{"compound": "Mn2HfSe4", "space_group": "P4122", "method": "r²SCAN", "hole eff. mass (ab plane) [m0]": 0.66, "m_h* along c [m0]": 3.1}
{"compound": "Ba(PF6)F", "space_group": "P-1", "method": "r²SCAN", "a-axis hole mass m_h,a [m0]": 1.2}
{"compound": "KCaYCl6", "space_group": "P-31c", "method": "r2SCAN+rVV10", "hole eff. mass (ab plane) [m0]": 16, "m_h* along c [m0]": 2.2}
{"compound": "monoclinic Sr2Pb2Cu3CmO8", "space_group": "No. 10", "method": "r²SCAN", "hole effective mass along the b axis [m0]": 0.62, "a-axis hole mass m_h,a [m0]": 0.64}
{"compound": "rhombohedral Cs3TeO3F3", "space_group": "No. 146", "method": "r²SCAN", "hole eff. mass (ab plane) [m0]": 12}
{"compound": "monoclinic C10H5Cl4NS2", "space_group": "No. 4", "method": "r2SCAN+rVV10", "a-axis hole mass m_h,a [m0]": 5.9, "hole effective mass along the b axis [m0]": 6.5, "effective hole mass along the ab-plane normal [m0]": 23}
{"compound": "monoclinic Rb3Sc2CrS6", "space_group": "No. 12", "method": "r²SCAN", "a-axis hole mass m_h,a [m0]": 0.99, "hole effective mass along the b axis [m0]": 1.1, "effective hole mass along the ab-plane normal [m0]": 7.6}
{"compound": "triclinic K2Ru(OH)6", "space_group": "No. 2", "method": "r²SCAN", "a-axis hole mass m_h,a [m0]": 3.6, "m*_h (∥ [01−1]) [m0]": 47}
{"compound": "C12H26Cl2N2O2", "space_group": "P-1", "method": "r2SCAN+rVV10", "m* of holes at 16° from the normal to (100) [m0]": 3.7, "m_h* (10° from b) [m0]": 11, "effective mass of holes at 3° to the ab-plane normal [m0]": 30}
{"compound": "triclinic BaCu2SnSeS3", "space_group": "No. 1", "method": "r2SCAN+rVV10", "m* of holes at 8° from the c-axis [m0]": 0.51, "m* of holes at 18° from the normal to (100) [m0]": 2.2, "hole mass 20° off the (010) normal [m0]": 7.0}
{"compound": "orthorhombic K2ZrS3", "space_group": "No. 63", "method": "r2SCAN+rVV10", "m_h* along c [m0]": 0.46, "hole effective mass along the b axis [m0]": 0.84, "a-axis hole mass m_h,a [m0]": 19}
{"compound": "trigonal Ba2SnTe3", "space_group": "No. 164", "method": "r2SCAN+rVV10", "hole eff. mass (ab plane) [m0]": 2.1, "m_h* along c [m0]": 5.2}
{"compound": "monoclinic Tl2AgNp3S8", "space_group": "No. 8", "method": "r2SCAN+rVV10", "hole effective mass along the b axis [m0]": 1.0, "effective hole mass along the ab-plane normal [m0]": 20, "a-axis hole mass m_h,a [m0]": 30}
{"compound": "orthorhombic K2CmF6", "space_group": "No. 71", "method": "r²SCAN", "a-axis hole mass m_h,a [m0]": 7.0, "m_h* along c [m0]": 7.8, "hole effective mass along the b axis [m0]": 18}
{"compound": "orthorhombic InGa2N3", "space_group": "No. 36", "method": "r²SCAN", "a-axis hole mass m_h,a [m0]": 1.4, "hole effective mass along the b axis [m0]": 1.4, "m_h* along c [m0]": 1.8}
{"compound": "triclinic Cs4CuGe2O7", "space_group": "No. 2", "method": "r²SCAN", "a-axis hole mass m_h,a [m0]": 26}
{"compound": "tetragonal CsLi2SeBr", "space_group": "No. 107", "method": "r2SCAN+rVV10", "hole eff. mass (ab plane) [m0]": 2.3, "m_h* along c [m0]": 25}
{"compound": "rhombohedral Co3Sb4O6F6", "space_group": "No. 146", "method": "r2SCAN+U", "hole eff. mass (ab plane) [m0]": 26, "m_h* along c [m0]": 28}
{"compound": "triclinic C11H14OS", "space_group": "No. 2", "method": "r2SCAN+rVV10", "a-axis hole mass m_h,a [m0]": 1.5, "hole mass 2° off the (010) normal [m0]": 5.4}
{"compound": "orthorhombic Rb2CdPb", "space_group": "No. 63", "method": "r²SCAN", "a-axis hole mass m_h,a [m0]": 0.60, "m_h* along c [m0]": 1.3, "hole effective mass along the b axis [m0]": 3.1}
{"compound": "monoclinic Ag2SnF6", "space_group": "No. 14", "method": "r²SCAN", "hole effective mass along the b axis [m0]": 5.0, "m* of holes at 6° from the normal to (100) [m0]": 7.6, "m* of holes at 6° from the c-axis [m0]": 41}
{"compound": "monoclinic RaSrCuO3", "space_group": "No. 12", "method": "r²SCAN", "hole effective mass along the b axis [m0]": 0.26, "m* of holes at 17° from the normal to (100) [m0]": 12}
{"compound": "trigonal RaPtTeO6", "space_group": "No. 149", "method": "r²SCAN", "hole eff. mass (ab plane) [m0]": 8.9, "m_h* along c [m0]": 5.7}
{"compound": "trigonal K3CaPu2O9", "space_group": "No. 164", "method": "r²SCAN", "hole eff. mass (ab plane) [m0]": 4.7, "m_h* along c [m0]": 46}